First-principles data

1. orthorhombic CaLa2Pt (space group Cmcm): DFT-r2SCAN mean Bader charge (Ca) 1.16 e, mean Bader charge (La) 0.56 e, mean Bader charge (Pt) -2.28 e
2. RbHgGeSe3 (space group C2/m): r2SCAN+rVV10 mean Bader charge (Rb) 0.82 e, mean Bader charge (Hg) 0.38 e, mean Bader charge (Ge) 0.77 e, mean Bader charge (Se) -0.66 e
3. tetragonal La2NiGa7 (space group I41md): DFT-r2SCAN mean Bader charge (La) 1.47 e, mean Bader charge (Ni) -0.71 e, mean Bader charge (Ga) -0.32 e
4. CsPb(CO3)2 (space group C2/c): DFT-r2SCAN mean Bader charge (Cs) 0.91 e, mean Bader charge (Pb) 1.75 e, mean Bader charge (C) 2.35 e, mean Bader charge (O) -1.23 e
5. monoclinic PdAg (space group C2/m): DFT-r2SCAN mean Bader charge (Pd) -0.12 e, mean Bader charge (Ag) 0.12 e
6. tetragonal Zr2NbZn (space group P4/mmm): DFT-r2SCAN mean Bader charge (Zr) 0.86 e, mean Bader charge (Nb) -0.68 e, mean Bader charge (Zn) -1.05 e
7. Au5Zn6 (space group Immm): DFT-r2SCAN mean Bader charge (Au) -0.68 e, mean Bader charge (Zn) 0.56 e
8. tetragonal CrFePd6 (space group P4/mmm): DFT-r2SCAN mean Bader charge (Cr) 1.00 e, mean Bader charge (Fe) 0.86 e, mean Bader charge (Pd) -0.31 e